r2SCAN predicts that Li2EuGeS4 (I-42m) has a mean force-constant self-term for Li of 44 N/m, a mean force-constant self-term for Eu of 62 N/m, a mean force-constant self-term for Ge of 274 N/m and a mean force-constant self-term for S of 123 N/m.
r2SCAN+rVV10 gives Hg2SiTe4 (I-4) an average phonon frequency of the Hg atoms of 59 cm-1, an average phonon frequency of the Si atoms of 314 cm-1 and an average phonon frequency of the Te atoms of 104 cm-1.
r2SCAN + spin-orbit coupling predicts that holes in PdBr2 (C2/c) (remark: The undoped crystal's own electrons and holes change the coefficient by 10 μV/K or more up to 10¹⁸ per cm³ at 600 K and up to 10¹⁹ at 900 K, and the second set's often at heavier doping and lower temperature too. Those values, of which some even have their sign reversed, hang on the gap, and on giving electrons and holes the same relaxation time. r2SCAN usually makes a gap too narrow. HSE06 gives these bands a gap of 1.84 eV) has a thermoelectric power at 600 K and a carrier density of 1e+18 cm⁻³ of 626 μV/K, a thermoelectric power at 600 K and a carrier density of 1e+19 cm⁻³ of 513 μV/K, a thermoelectric power at 600 K and a carrier density of 1e+20 cm⁻³ of 321 μV/K and a thermoelectric power at 600 K and a carrier density of 1e+21 cm⁻³ of 154 μV/K.
r2SCAN predicts that tychite (Na₆Mg₂(CO₃)₄(SO₄)) (calculated at 300 K) has a frequency at which the normalised accumulated lattice thermal conductivity for 100 nm crystallites reaches 50% of 56 cm-1 and a frequency at which the normalised accumulated lattice thermal conductivity for 100 nm crystallites reaches 90% of 183 cm-1.